Computed values

r2SCAN run on MgCu3 (space group Pm-3m), (211) surface finished: work function = 4.09 eV
r2SCAN+rVV10 run on Ba4P2S (space group Pnma) finished: formation energy = -1.55 eV per atom
r2SCAN run on β-Mn-type Al2Mo3C finished: bulk modulus = 232 GPa; vs experimental value: bulk modulus 221 GPa (β-Mn type, polycrystal, 298 K, Birch equation of state fit, B0' = 2.3, high-pressure synchrotron XRD)
PBEsol run on Cu2Zr2Mg (space group P4/mbm) finished: mean energy of a set of vacancies = 1.69 eV
r2SCAN+rVV10 run on TiAu3NaTe4 (space group P-43m) finished: bulk modulus = 43 GPa
HSE06 run on GaCsTeS (space group Cc) finished: calculated band gap = 3.16 eV
HSE06, as a correction to r2SCAN+rVV10 run on ZnPdB2O6 (space group R-3), (0001) face (remark: about 1.8 eV more on a face of like energy) finished: ionisation energy by HSE06 = 7.25 eV, electron affinity by HSE06 at the most stable face = 3.92 eV
PBEsol run on Nb7VO20 (space group Immm) finished: volume = 13.8 Å³ per atom
r2SCAN run on Co5Ta (space group Pmmn), (130) face finished: work function = 4.93 eV
HSEsol run on anti-Ruddlesden–Popper Ba4As2O finished: calculated least direct gap = 1.14 eV, calculated band gap with spin-orbit coupling = 1.04 eV, density = 5.34 g/cm³, energy above competing phases = -16 meV/atom
r2SCAN run on Pd4Fe3 (space group C2/m) finished: magnetic moment = 1.51 μB per atom
r2SCAN run on Mo2ZnLi2O8 (space group R3) finished: bulk modulus = 29 GPa
r2SCAN run on TaHf4C4N (space group I4/m), (310) face finished: work function = 3.26 eV
r2SCAN run on GaCo6B2 (space group Immm) finished: shear modulus = 112 GPa, Young's modulus = 287 GPa
r2SCAN run on Fe3Pd (space group P4/nmm) finished: shear modulus = 59 GPa, Young's modulus = 158 GPa
r2SCAN run on Al3OsLu2 (space group R-3m), (21-31) face finished: work function = 3.57 eV
HSE06 run on SnBe4SrO7 (space group P63mc) finished: calculated least direct gap = 6.49 eV, calculated band gap with spin-orbit coupling = 6.49 eV
r2SCAN run on OsSi2P4 (space group Cc) finished: density = 5.37 g/cm³, energy above competing phases = 8 meV/atom, cohesive energy = 4.83 eV/atom
r2SCAN run on Ca7Ge9O24 (space group P1) finished: magnetic moment = 0.00 μB per atom
r2SCAN run on InAu7Ni (space group Cm) finished: bulk modulus = 147 GPa
r2SCAN run on Au4Rh4Mn5Si (space group Cmmm) finished: bulk modulus = 158 GPa
r2SCAN run on SrAs (space group Immm), (011) face finished: ionization energy = 2.42 eV
r2SCAN run on BaLaW2ON5 (space group Cm) finished: magnetic moment = 0.00 μB per atom
r2SCAN+rVV10 run on TiCd14Te16 (space group P-42m) finished: volume = 34.6 Å³ per atom